{"compound": "Nb4Mo3Re", "space_group": "Pmmm", "method": "r2SCAN", "calculated Eg^SOC [eV]": 0.00}
{"compound": "orthorhombic GeTaTe4", "space_group": "Cmc2_1", "method": "HSE06", "calculated Eg^SOC [eV]": 0.00}